Within r2SCAN molecular dynamics, the recoil ejection of H2O from the surface of OH-bearing amorphous SiO2 in reconstructed form, with HF added at 4.1 per nm² (non-covalently held H2O with H on top, kicked as one body along the outward normal with 1.048 eV, 1.45 nm² cell, 0 K, one trajectory) (remark: may be off, as the trajectory didn't conserve energy well; a learned potential made the glass) is found to have a height gain of the H2O after 143.8 fs of 3.50 angstrom.